| Compound | Theory | Remark | Result |
|---|---|---|---|
| Co_Al defect 4.7 Å below the Al(111) surface | rev-vdW-DF2 | a lower magnetic state may have been missed | h_Co above the clean-surface top atomic plane -4.92 angstrom; off-site displacement of Co 0.22 angstrom; shortest d(Co–Al) 2.69 angstrom; Bader effective charge of Co -1.07 e; maximum host-atom displacement Δr_max 0.28 angstrom |
| Co_Ru defect 4.2 Å below the Ru(0001) surface | rev-vdW-DF2 | a lower magnetic state may have been missed | h_Co above the clean-surface top atomic plane -4.21 angstrom; off-site displacement of Co 0.02 angstrom; shortest d(Co–Ru) 2.62 angstrom; Bader effective charge of Co 0.07 e; change in the slab's magnetic moment 0.1 μB; maximum host-atom displacement Δr_max 0.04 angstrom |